[r²SCAN] Na2InBiCl6 (#146): heat of formation = -1.5 eV atom⁻¹
[r²SCAN] CaYAuAg (#216): heat of formation = -0.6 eV atom⁻¹
[N12] LiCdIrH6 (F-43m): heat of formation = -0.1 eV atom⁻¹
[MACE-MPA-0+D3(BJ) (machine-learned potential)] PbHgBr2I2 (#12): heat of formation = -0.9 eV atom⁻¹
[GGA-PBEsol] PbZnS2 (#31): heat of formation = -0.6 eV atom⁻¹
[DFT-LDA] La3Cd (#221): heat of formation = -0.1 eV atom⁻¹
[GGA-PBEsol] BaZn2Sn (#166): heat of formation = -0.3 eV atom⁻¹
[r²SCAN] SrHfP2O8 (P-3m1): heat of formation = -3.1 eV atom⁻¹
[HSE] CuAuBi3 (#11): heat of formation = 0.1 eV atom⁻¹
[r²SCAN+rVV10] Y2NbVO8 (#119) (remark: doubtful: it includes the strain energy of another functional's geometry): heat of formation = -3.3 eV atom⁻¹
[HSE] In4Ga2P3As3 (#156): heat of formation = -0.4 eV atom⁻¹
[r²SCAN] B2Al4P5As (#156): heat of formation = -0.3 eV atom⁻¹
[GGA-PBEsol] YScGeO5 (#15): heat of formation = -2.9 eV atom⁻¹
[rVV10] C4Te6 (#14): heat of formation = 0.8 eV atom⁻¹
[OFR2] VRu3 (#221): heat of formation = -0.1 eV atom⁻¹
[HSE] Rh2Zn4GeSi (P-6m2): heat of formation = -0.5 eV atom⁻¹
[HSE] LaAlSi2 (P-3m1): heat of formation = -0.6 eV atom⁻¹
[vdW-DF3-opt2] RbBiSTe (#160) (remark: doubtful: it includes the strain energy of another functional's geometry): heat of formation = -0.8 eV atom⁻¹
[SevenNet-l3i5 (machine-learned potential)] Ti3Ir2PdGaAl2 (Amm2): heat of formation = -0.8 eV atom⁻¹
[BEEF-vdW] BiInTe2 (#166): heat of formation = -0.3 eV atom⁻¹
[MS-B86bl] CsNO3 (R32): heat of formation = -0.9 eV atom⁻¹ [experiment: CsNO3 (P31): formation enthalpy = -494 kJ/mol (298 K)]
[GGA-PBEsol] VIn2F4 (I4/mmm): heat of formation = -2.0 eV atom⁻¹
[r²SCAN] YGaAlN3 (#186): heat of formation = -1.1 eV atom⁻¹
[LAK] NbCu2 (Immm) (remark: doubtful: it includes the strain energy of another functional's geometry): heat of formation = 0.2 eV atom⁻¹
[r²SCAN+rVV10] TiZrPtSe6 (#149): heat of formation = -1.0 eV atom⁻¹
[GGA-PBEsol] ZrTiPt2Si2 (#115): heat of formation = -1.0 eV atom⁻¹
[MS-PBEl] MgY2SiO6 (I4/m): heat of formation = -3.1 eV atom⁻¹
[SevenNet-l3i5 (machine-learned potential)] Rh2Co4AlGa5 (#139): heat of formation = -0.5 eV atom⁻¹
[DFT-LDA] InGa4AlAs6 (#156): heat of formation = -0.3 eV atom⁻¹
[SevenNet-0 (machine-learned potential)] InAl3N3As (#6): heat of formation = -0.6 eV atom⁻¹
[HSE] BeHgMgSe3 (Imm2): heat of formation = -0.8 eV atom⁻¹
[HSE] MgPb4SSe4 (#160): heat of formation = -0.6 eV atom⁻¹